PBE+D3(BJ) gives MgSnO2 (P4mm, No. 99) an atomic volume of 17.1 A^3/atom. PBE gives a sheet of In6Se5S an electron effective mass m* of 0.19 m0. LDA gives InGaSSe (P3m1, No. 156) (-1.2% (0001) biaxial strain) a computed smallest direct gap of 0.666 eV. rev-vdW-DF2 gives ZrTaNb2N4 (P-6m2, No. 187) (remark: without LO-TO splitting) a highest phonon wavenumber at q = 0 (without LO–TO splitting) of 641 cm^-1. PBE+D3(BJ) predicts that ordered W0.5Mo0.5Se2 (P-6m2, No. 187) (+0.5% (0001) biaxial strain) has an atomic volume of 20.0 A^3/atom. MACE-MPA-0 (machine-learned potential) predicts that WZrS4 (C2, No. 5) has an enthalpy of formation of -0.68 eV atom⁻¹. PET-MAD-S 1.6 (machine-learned potential) predicts that HfZrCN (P4/mmm, No. 123) has a Voigt–Reuss–Hill shear modulus of 160.0 GPa, a VRH-averaged elastic modulus E of 383.1 GPa, an elastic constant C11 of 399.4 GPa, an elastic constant C12 of 158.4 GPa, an elastic constant C13 of 68.82 GPa and an elastic constant C33 of 508.1 GPa. PBE predicts that Al2CS (R3m, No. 160) (uniaxially strained by -0.5% along [1-100]) has an a of 3.448 Å, a cell parameter along the c axis of 18.24 Å, a density of 2.591 g/cm³, an average distance from each atom to its closest neighbor of 2.044 Å, a shortest bond length from S to its first coordination sphere of 2.321 Å and a distance from sulfur to the furthest atom in its first coordination sphere of 2.614 Å.